Calculated properties

formula & system & theory & remark & result \\
\hline
amorphous SiO$_{2}$ surface bearing 4.1 OH groups per nm² & reaction C6H12BO3* + H* → C6H13BO3 at a full inhibitor layer of pinacolborane (bound by HBpin + H* → BC6H12O2* + H2; 2.8 per nm²), cell footprint 1.45 nm² & transition-state theory on optB88-vdW//r²SCAN+rVV10 & r2SCAN+rVV10 missed its lab check on layers' densities and losses; one patch of a glass that a learned potential made; the reference surface relaxed to a lower form; the slab has a lower form & Arrhenius parameter E$_{a}$ for the forward rate constant at 250 °C 1.61 eV; lg(k$_{forward}$/s⁻¹) at 250 °C -3.1; log k$_{b}$ (base 10, backward reaction, s⁻¹) at 250 °C 8.8; Arrhenius-form activation energy for release of the gaseous product from the surface at 250 °C 0.81 eV; log10(k$_{des}$/s⁻¹) of the gaseous product at 250 °C 9.2 \\
amorphous HfO2 with 6.7 OH per nm² & reaction C6H13S* + H* → HexSH at a full inhibitor layer of hexanethiol (bound by HexSH + OH* → C6H13S* + H2O; 4.2 per nm²), 1.19 nm² cell & transition-state theory on ωB97M-V//r²SCAN+rVV10 & r2SCAN+rVV10 missed its lab check on layers' densities and losses; one patch of a glass that a learned potential made & Arrhenius parameter E$_{a}$ for the forward rate constant at 250 °C 0.46 eV; lg(k$_{forward}$/s⁻¹) at 250 °C 8.5; log k$_{b}$ (base 10, backward reaction, s⁻¹) at 250 °C 9.8; Arrhenius-form activation energy for release of the gaseous product from the surface at 250 °C 1.14 eV; log10(k$_{des}$/s⁻¹) of the gaseous product at 250 °C 7.7 \\
amorphous Al$_{2}$O$_{3}$ surface bearing 7.2 OH groups per nm² & reaction C6H15OSi* + H* → C6H16OSi at a full inhibitor layer of butyl(dimethylamino)dimethylsilane (bound by SiMe2(nBu)(NMe2) + H* → SiC6H15* + C2H7N; 2.7 per nm²), cell footprint 1.11 nm² & transition-state theory on rev-vdW-DF2//r²SCAN+rVV10 & r2SCAN+rVV10 missed its lab check on layers' densities and losses; one patch of a glass that a learned potential made; the slab has a lower form & Arrhenius parameter E$_{a}$ for the forward rate constant at 250 °C 0.25 eV; lg(k$_{forward}$/s⁻¹) at 250 °C 10.4; log k$_{b}$ (base 10, backward reaction, s⁻¹) at 250 °C 12.3; Arrhenius-form activation energy for release of the gaseous product from the surface at 250 °C 0.97 eV; log10(k$_{des}$/s⁻¹) of the gaseous product at 250 °C 10.1 \\
clean (110) facet of Mo & reaction C4H9S* → C4H8 + SH* at a full inhibitor layer of butanethiol (bound by BuSH → C4H9S* + ½ H2; 5.9 per nm²), cell footprint 1.54 nm² & transition-state theory on rev-vdW-DF2//r²SCAN+rVV10 & r2SCAN+rVV10 missed its lab check on layers' densities and losses; a higher saddle may lie on the way; with estimated vibrations & Arrhenius parameter E$_{a}$ for the forward rate constant at 250 °C 1.56 eV; lg(k$_{forward}$/s⁻¹) at 250 °C -1.8; log k$_{b}$ (base 10, backward reaction, s⁻¹) at 250 °C 8.0 \\